Relaxed structures from a DFT study of SiH3SiH2SiH2 adsorbed on Si-terminated NbSi2(10-12) precovered with 13.7 Si per nm²

They can include metastable forms and reference structures, such as a clean host or a free molecule. Learned potentials proposed many of the starting structures, and made any amorphous part.

A slab (H7Nb27Si84), relaxed in rev-vdW-DF2 with the first 45 atoms held:
118
Lattice="14.3393 0 0 -4.658 10.7008 0 0 0 27.5" pbc="T T F"
Si 10.837 1.617 6
Si 6.56 2.243 6.037
Si -0.275 5.184 6
Si 9.787 5.81 6.037
Si 2.952 8.751 6
Si -1.325 9.377 6.037
Si 13.782 0.504 6.487
Si 2.67 4.071 6.487
Si 5.897 7.638 6.487
Nb 8.364 0.541 6.881
Si 4.105 1.081 6.863
Nb 11.592 4.108 6.881
Si 7.332 4.648 6.863
Nb 0.479 7.674 6.881
Si 10.559 8.215 6.863
Nb 0.284 2.986 7.313
Nb 3.511 6.553 7.313
Nb 6.738 10.12 7.313
Nb 1.702 0.082 7.744
Nb 4.929 3.648 7.744
Nb 8.156 7.215 7.744
Si 9.119 3.031 7.763
Si -1.993 6.598 7.763
Si 1.234 10.165 7.763
Si 12.238 1.901 8.138
Si 1.126 5.468 8.138
Si 4.353 9.035 8.138
Si 6.803 2.023 8.588
Si 2.526 2.649 8.626
Si 10.03 5.59 8.588
Si 5.753 6.216 8.626
Si -1.082 9.157 8.588
Si 8.981 9.783 8.626
Si 9.748 0.911 9.076
Si -1.364 4.478 9.076
Si 1.863 8.045 9.076
Nb 4.331 0.947 9.47
Si 0.071 1.487 9.451
Nb 7.558 4.514 9.47
Si 3.298 5.054 9.451
Nb 10.785 8.081 9.47
Si 6.525 8.621 9.451
Nb 10.589 3.393 9.901
Nb -0.523 6.96 9.901
Nb 2.704 10.526 9.901
Nb 12.004 0.479 10.318
Si 5.08 3.427 10.307
Nb 0.889 4.067 10.344
Si 8.325 7.016 10.332
Nb 4.115 7.635 10.323
Si -2.807 10.55 10.316
Si 8.215 2.271 10.701
Si 11.464 5.84 10.705
Si 0.314 9.425 10.7
Si 12.856 3.05 11.106
Si 5.942 5.978 11.147
Si 2.793 2.441 11.172
Si 1.728 6.643 11.163
Si 9.243 9.543 11.175
Si 4.932 10.17 11.195
Si 9.003 4.891 11.609
Si 5.751 1.335 11.673
Si -2.136 8.407 11.65
Nb 0.321 1.325 12.122
Si 10.428 1.88 12.135
Nb 3.536 4.959 12.067
Si -0.745 5.503 12.117
Si 2.491 9.042 12.109
Nb 6.741 8.498 12.178
Nb 3.332 0.235 12.418
Nb 6.581 3.785 12.398
Nb 9.768 7.34 12.515
Si 12.246 0.22 12.89
Si 1.246 3.766 12.876
Nb 11.201 4.439 12.944
Si 4.218 7.487 12.922
Nb 0.082 8.029 12.914
Nb 8.001 0.848 12.963
Si 7.461 6.15 13.103
Si 4.28 2.691 13.256
Si -3.534 9.662 13.356
Si 12.825 2.578 13.468
Si 8.847 3.294 13.528
Si 1 10.431 13.562
Si 1.691 6.017 13.668
Si -2.222 6.802 13.751
Si 5.428 10.271 13.884
Si 8.463 8.651 14.389
Si 1.527 1.94 14.482
Si 4.343 5.618 14.535
Si 5.967 7.72 14.63
Si 13.976 0.291 14.747
Si -1.511 9.761 14.736
Si 6.72 4.731 14.922
Si 3.764 1.352 15.21
Si 8.684 6.255 15.239
Si 1.45 7.86 15.199
Si 3.27 9.488 15.217
Si 0.761 4.186 15.267
Si 12.571 4.012 15.37
Si 6.662 0.743 15.544
Si 8.743 1.92 15.499
Si 9.986 4.201 15.5
Si -0.979 7.668 15.629
Si 10.582 0.518 16.025
Si 2.438 5.812 16.136
Si 12.641 1.692 16.186
Si 5.17 8.998 16.555
H 10.315 8.764 16.677
Si -3.749 8.833 18.145
H 0.756 2.141 18.16
Si -0.658 1.658 18.299
H -2.4 9.446 18.348
H 10.589 7.444 18.696
H 7.6 9.611 18.966
H 12.944 2.619 19.182
Si 8.969 10.178 19.179
H 9.229 10.232 20.653

A slab (H7Nb27Si84), relaxed in rev-vdW-DF2 with the first 45 atoms held:
118
Lattice="14.3393 0 0 -4.658 10.7008 0 0 0 27.5" pbc="T T F"
Si 10.837 1.617 6
Si 6.56 2.243 6.037
Si -0.275 5.184 6
Si 9.787 5.81 6.037
Si 2.952 8.751 6
Si -1.325 9.377 6.037
Si 13.782 0.504 6.487
Si 2.67 4.071 6.487
Si 5.897 7.638 6.487
Nb 8.364 0.541 6.881
Si 4.105 1.081 6.863
Nb 11.592 4.108 6.881
Si 7.332 4.648 6.863
Nb 0.479 7.674 6.881
Si 10.559 8.215 6.863
Nb 0.284 2.986 7.313
Nb 3.511 6.553 7.313
Nb 6.738 10.12 7.313
Nb 1.702 0.082 7.744
Nb 4.929 3.648 7.744
Nb 8.156 7.215 7.744
Si 9.119 3.031 7.763
Si -1.993 6.598 7.763
Si 1.234 10.165 7.763
Si 12.238 1.901 8.138
Si 1.126 5.468 8.138
Si 4.353 9.035 8.138
Si 6.803 2.023 8.588
Si 2.526 2.649 8.626
Si 10.03 5.59 8.588
Si 5.753 6.216 8.626
Si -1.082 9.157 8.588
Si 8.981 9.783 8.626
Si 9.748 0.911 9.076
Si -1.364 4.478 9.076
Si 1.863 8.045 9.076
Nb 4.331 0.947 9.47
Si 0.071 1.487 9.451
Nb 7.558 4.514 9.47
Si 3.298 5.054 9.451
Nb 10.785 8.081 9.47
Si 6.525 8.621 9.451
Nb 10.589 3.393 9.901
Nb -0.523 6.96 9.901
Nb 2.704 10.526 9.901
Nb 12.004 0.479 10.317
Si 5.082 3.428 10.308
Nb 0.889 4.068 10.345
Si 8.324 7.014 10.33
Nb 4.114 7.636 10.325
Si -2.806 10.549 10.315
Si 8.215 2.272 10.703
Si 11.464 5.839 10.706
Si 0.314 9.425 10.7
Si 12.856 3.049 11.104
Si 5.941 5.978 11.144
Si 2.794 2.442 11.172
Si 1.728 6.642 11.164
Si 9.244 9.543 11.171
Si 4.933 10.172 11.196
Si 9.003 4.886 11.608
Si -2.134 8.406 11.648
Si 5.752 1.337 11.674
Nb 0.323 1.324 12.123
Si 10.427 1.881 12.136
Nb 3.538 4.961 12.067
Si -0.745 5.503 12.117
Si 2.489 9.043 12.11
Nb 6.744 8.5 12.177
Nb 3.333 0.234 12.417
Nb 6.582 3.788 12.404
Nb 9.77 7.339 12.509
Si 12.245 0.223 12.888
Si 1.245 3.77 12.877
Nb 11.199 4.44 12.95
Si 4.225 7.494 12.926
Nb 0.081 8.031 12.918
Nb 8.004 0.849 12.966
Si 7.462 6.152 13.092
Si 4.281 2.69 13.257
Si -3.535 9.658 13.351
Si 12.829 2.582 13.464
Si 8.845 3.297 13.54
Si 0.997 10.435 13.565
Si 1.694 6.021 13.671
Si -2.222 6.801 13.752
Si 5.44 10.287 13.895
Si 8.475 8.662 14.384
Si 1.537 1.941 14.479
Si 4.348 5.62 14.531
Si 5.985 7.712 14.629
Si 13.976 0.297 14.736
Si -1.516 9.761 14.737
Si 6.754 4.763 14.938
Si 3.77 1.35 15.209
Si 8.783 6.261 15.166
Si 1.443 7.859 15.205
Si 3.28 9.471 15.187
Si 0.766 4.187 15.266
Si 12.58 4.003 15.372
Si 8.753 1.897 15.498
Si 10.005 4.183 15.518
Si 6.67 0.724 15.55
Si -0.994 7.67 15.639
Si 10.596 0.505 16.05
Si 2.444 5.812 16.137
Si 12.659 1.684 16.199
Si 5.164 8.984 16.549
H -3.02 10.307 17.308
H 7.922 8.642 17.672
Si -0.502 1.709 18.247
H 0.409 2.903 18.24
H 9.809 7.294 18.406
Si -3.914 10.433 18.505
Si 9.036 8.547 18.666
H 12.853 1.888 19.363
H -3.044 10.528 19.721
H 8.443 8.483 20.035

A slab (H7Nb27Si84), relaxed in rev-vdW-DF2 with the first 45 atoms held:
118
Lattice="14.3393 0 0 -4.658 10.7008 0 0 0 27.5" pbc="T T F"
Si 10.837 1.617 6
Si 6.56 2.243 6.037
Si -0.275 5.184 6
Si 9.787 5.81 6.037
Si 2.952 8.751 6
Si -1.325 9.377 6.037
Si 13.782 0.504 6.487
Si 2.67 4.071 6.487
Si 5.897 7.638 6.487
Nb 8.364 0.541 6.881
Si 4.105 1.081 6.863
Nb 11.592 4.108 6.881
Si 7.332 4.648 6.863
Nb 0.479 7.674 6.881
Si 10.559 8.215 6.863
Nb 0.284 2.986 7.313
Nb 3.511 6.553 7.313
Nb 6.738 10.12 7.313
Nb 1.702 0.082 7.744
Nb 4.929 3.648 7.744
Nb 8.156 7.215 7.744
Si 9.119 3.031 7.763
Si -1.993 6.598 7.763
Si 1.234 10.165 7.763
Si 12.238 1.901 8.138
Si 1.126 5.468 8.138
Si 4.353 9.035 8.138
Si 6.803 2.023 8.588
Si 2.526 2.649 8.626
Si 10.03 5.59 8.588
Si 5.753 6.216 8.626
Si -1.082 9.157 8.588
Si 8.981 9.783 8.626
Si 9.748 0.911 9.076
Si -1.364 4.478 9.076
Si 1.863 8.045 9.076
Nb 4.331 0.947 9.47
Si 0.071 1.487 9.451
Nb 7.558 4.514 9.47
Si 3.298 5.054 9.451
Nb 10.785 8.081 9.47
Si 6.525 8.621 9.451
Nb 10.589 3.393 9.901
Nb -0.523 6.96 9.901
Nb 2.704 10.526 9.901
Nb 12.004 0.479 10.319
Si 5.079 3.427 10.306
Nb 0.889 4.068 10.346
Si 8.326 7.017 10.332
Nb 4.114 7.635 10.323
Si -2.807 10.55 10.316
Si 8.215 2.271 10.701
Si 11.465 5.84 10.705
Si 0.315 9.425 10.7
Si 12.857 3.05 11.108
Si 5.941 5.977 11.146
Si 2.792 2.441 11.171
Si 1.728 6.643 11.164
Si 9.244 9.544 11.175
Si 4.932 10.171 11.197
Si 9.004 4.892 11.608
Si 5.753 1.335 11.672
Si -2.135 8.408 11.65
Nb 0.322 1.325 12.125
Si 10.427 1.88 12.133
Nb 3.536 4.96 12.067
Si -0.746 5.506 12.118
Si 2.493 9.042 12.111
Nb 6.74 8.498 12.174
Nb 3.335 0.235 12.417
Nb 6.582 3.784 12.394
Nb 9.768 7.341 12.516
Si 12.247 0.216 12.895
Si 1.247 3.767 12.88
Nb 11.201 4.439 12.941
Si 4.222 7.489 12.922
Nb 0.082 8.032 12.917
Nb 8.005 0.848 12.965
Si 7.46 6.148 13.097
Si 4.281 2.693 13.25
Si -3.531 9.661 13.356
Si 12.82 2.574 13.47
Si 8.847 3.296 13.526
Si 1.002 10.434 13.563
Si 1.691 6.02 13.67
Si -2.223 6.803 13.756
Si 5.428 10.267 13.891
Si 8.455 8.651 14.383
Si 1.534 1.941 14.485
Si 4.339 5.623 14.537
Si 5.977 7.718 14.631
Si 13.985 0.29 14.748
Si -1.51 9.767 14.738
Si 6.714 4.727 14.915
Si 3.776 1.357 15.204
Si 8.667 6.255 15.238
Si 1.45 7.863 15.202
Si 3.269 9.495 15.224
Si 0.756 4.191 15.268
Si 12.563 4.025 15.359
Si 6.666 0.754 15.544
Si 8.754 1.922 15.5
Si 9.982 4.207 15.496
Si -0.981 7.674 15.637
Si 10.602 0.529 16.028
Si 2.436 5.814 16.137
Si 12.664 1.706 16.184
Si 5.182 9.011 16.545
H 10.393 8.43 16.618
H 2.27 0.508 17.821
H 8.429 8.728 18.019
Si 9.926 8.751 18.002
Si -0.573 1.85 18.273
H 0.053 3.211 18.366
Si 1.044 0.179 18.617
H 10.439 7.696 18.928
H 12.71 1.758 19.333
H 1.417 0.183 20.067

A slab (H7Nb27Si84), relaxed in rev-vdW-DF2 with the first 45 atoms held:
118
Lattice="14.3393 0 0 -4.658 10.7008 0 0 0 27.5" pbc="T T F"
Si 10.837 1.617 6
Si 6.56 2.243 6.037
Si -0.275 5.184 6
Si 9.787 5.81 6.037
Si 2.952 8.751 6
Si -1.325 9.377 6.037
Si 13.782 0.504 6.487
Si 2.67 4.071 6.487
Si 5.897 7.638 6.487
Nb 8.364 0.541 6.881
Si 4.105 1.081 6.863
Nb 11.592 4.108 6.881
Si 7.332 4.648 6.863
Nb 0.479 7.674 6.881
Si 10.559 8.215 6.863
Nb 0.284 2.986 7.313
Nb 3.511 6.553 7.313
Nb 6.738 10.12 7.313
Nb 1.702 0.082 7.744
Nb 4.929 3.648 7.744
Nb 8.156 7.215 7.744
Si 9.119 3.031 7.763
Si -1.993 6.598 7.763
Si 1.234 10.165 7.763
Si 12.238 1.901 8.138
Si 1.126 5.468 8.138
Si 4.353 9.035 8.138
Si 6.803 2.023 8.588
Si 2.526 2.649 8.626
Si 10.03 5.59 8.588
Si 5.753 6.216 8.626
Si -1.082 9.157 8.588
Si 8.981 9.783 8.626
Si 9.748 0.911 9.076
Si -1.364 4.478 9.076
Si 1.863 8.045 9.076
Nb 4.331 0.947 9.47
Si 0.071 1.487 9.451
Nb 7.558 4.514 9.47
Si 3.298 5.054 9.451
Nb 10.785 8.081 9.47
Si 6.525 8.621 9.451
Nb 10.589 3.393 9.901
Nb -0.523 6.96 9.901
Nb 2.704 10.526 9.901
Nb 11.997 0.477 10.333
Si 5.091 3.432 10.315
Nb 0.888 4.066 10.346
Si 8.336 7.013 10.329
Nb 4.111 7.63 10.318
Si -2.805 10.552 10.319
Si 8.206 2.281 10.701
Si 11.46 5.84 10.709
Si 0.312 9.426 10.703
Si 5.943 5.974 11.141
Si 2.794 2.445 11.173
Si 12.853 3.054 11.156
Si 1.726 6.637 11.164
Si 9.255 9.554 11.173
Si 4.926 10.176 11.176
Si 9.01 4.889 11.614
Si 5.753 1.349 11.673
Si -2.141 8.411 11.664
Nb 0.325 1.336 12.11
Si 10.398 1.895 12.082
Nb 3.536 4.953 12.061
Si -0.751 5.498 12.12
Nb 6.728 8.484 12.107
Si 2.491 9.025 12.107
Nb 3.337 0.242 12.421
Nb 6.585 3.809 12.433
Nb 9.762 7.348 12.544
Si 12.201 0.167 12.927
Si 1.218 3.788 12.88
Nb 11.211 4.41 12.93
Si 4.249 7.484 12.923
Nb 0.084 8.032 12.923
Nb 7.996 0.854 12.953
Si 7.463 6.183 13.074
Si 4.287 2.688 13.26
Si -3.571 9.701 13.367
Si 8.859 3.276 13.518
Si 12.79 2.475 13.554
Si 1.009 10.433 13.559
Si 1.718 6.026 13.68
Si -2.222 6.788 13.759
Si 5.296 10.064 13.808
Si 8.393 8.778 14.295
Si 1.598 1.973 14.451
Si 4.322 5.63 14.515
Si 6.101 7.636 14.634
Si -1.525 9.765 14.733
Si 14.023 0.396 14.767
Si 6.837 4.923 15.017
Si 9.09 6.209 15.087
Si 3.803 1.347 15.215
Si 1.441 7.865 15.213
Si 0.779 4.202 15.287
Si 3.229 9.519 15.267
Si 8.832 1.84 15.442
Si -1.733 3.981 15.371
Si 6.682 0.803 15.549
Si 10.077 4.05 15.476
Si -0.996 7.676 15.637
Si 10.836 0.591 15.749
Si 2.449 5.824 16.147
Si 12.849 1.727 16.408
Si 5.307 9.136 16.351
H 10.211 8.599 16.886
Si 9.441 7.333 17.141
H 8.123 7.711 17.751
H -2.404 5.538 17.95
H 8.11 3.903 18.209
H 10.178 2.698 18.628
Si 10.618 5.885 18.579
Si 9.386 3.916 18.99
H 10.905 6.578 19.877
H 9.039 3.837 20.443

A slab (H7Nb27Si84), relaxed in rev-vdW-DF2 with the first 45 atoms held:
118
Lattice="14.3393 0 0 -4.658 10.7008 0 0 0 27.5" pbc="T T F"
Si 10.837 1.617 6
Si 6.56 2.243 6.037
Si -0.275 5.184 6
Si 9.787 5.81 6.037
Si 2.952 8.751 6
Si -1.325 9.377 6.037
Si 13.782 0.504 6.487
Si 2.67 4.071 6.487
Si 5.897 7.638 6.487
Nb 8.364 0.541 6.881
Si 4.105 1.081 6.863
Nb 11.592 4.108 6.881
Si 7.332 4.648 6.863
Nb 0.479 7.674 6.881
Si 10.559 8.215 6.863
Nb 0.284 2.986 7.313
Nb 3.511 6.553 7.313
Nb 6.738 10.12 7.313
Nb 1.702 0.082 7.744
Nb 4.929 3.648 7.744
Nb 8.156 7.215 7.744
Si 9.119 3.031 7.763
Si -1.993 6.598 7.763
Si 1.234 10.165 7.763
Si 12.238 1.901 8.138
Si 1.126 5.468 8.138
Si 4.353 9.035 8.138
Si 6.803 2.023 8.588
Si 2.526 2.649 8.626
Si 10.03 5.59 8.588
Si 5.753 6.216 8.626
Si -1.082 9.157 8.588
Si 8.981 9.783 8.626
Si 9.748 0.911 9.076
Si -1.364 4.478 9.076
Si 1.863 8.045 9.076
Nb 4.331 0.947 9.47
Si 0.071 1.487 9.451
Nb 7.558 4.514 9.47
Si 3.298 5.054 9.451
Nb 10.785 8.081 9.47
Si 6.525 8.621 9.451
Nb 10.589 3.393 9.901
Nb -0.523 6.96 9.901
Nb 2.704 10.526 9.901
Nb 12.004 0.479 10.317
Si 5.082 3.427 10.308
Nb 0.889 4.068 10.345
Si 8.324 7.014 10.33
Nb 4.114 7.636 10.325
Si -2.806 10.549 10.315
Si 8.215 2.272 10.703
Si 11.464 5.839 10.706
Si 0.314 9.425 10.701
Si 12.856 3.049 11.104
Si 5.941 5.978 11.145
Si 2.793 2.442 11.172
Si 1.728 6.643 11.164
Si 9.244 9.543 11.171
Si 4.933 10.172 11.196
Si 9.003 4.886 11.608
Si -2.134 8.407 11.648
Si 5.752 1.337 11.674
Nb 0.322 1.324 12.123
Si 10.427 1.881 12.136
Nb 3.538 4.961 12.067
Si -0.746 5.504 12.117
Si 2.489 9.043 12.11
Nb 6.744 8.5 12.177
Nb 3.333 0.234 12.417
Nb 6.582 3.788 12.403
Nb 9.77 7.339 12.509
Si 12.244 0.222 12.888
Si 1.244 3.77 12.877
Nb 11.199 4.44 12.949
Si 4.224 7.493 12.925
Nb 0.081 8.031 12.918
Nb 8.005 0.849 12.966
Si 7.461 6.152 13.093
Si 4.281 2.691 13.257
Si -3.535 9.658 13.351
Si 12.826 2.58 13.464
Si 8.845 3.297 13.539
Si 0.998 10.435 13.565
Si 1.695 6.021 13.671
Si -2.222 6.801 13.753
Si 5.439 10.286 13.895
Si 8.474 8.659 14.385
Si 1.535 1.941 14.479
Si 4.347 5.621 14.532
Si 5.982 7.715 14.629
Si 13.975 0.296 14.736
Si -1.517 9.761 14.737
Si 6.75 4.759 14.935
Si 3.769 1.351 15.209
Si 8.773 6.26 15.173
Si 1.444 7.859 15.205
Si 3.278 9.475 15.195
Si 0.766 4.188 15.266
Si 12.579 4.006 15.37
Si 6.67 0.728 15.549
Si 8.754 1.899 15.498
Si 10.004 4.185 15.515
Si -0.993 7.671 15.639
Si 10.597 0.508 16.05
Si 2.443 5.812 16.138
Si 12.66 1.687 16.198
Si 5.166 8.987 16.551
H -2.996 10.336 17.318
H 7.953 8.659 17.659
Si -0.496 1.726 18.246
H 0.405 2.926 18.233
H 9.835 7.317 18.416
Si -3.897 10.459 18.51
Si 9.057 8.57 18.664
H 12.856 1.9 19.359
H -3.034 10.556 19.73
H 8.45 8.509 20.028
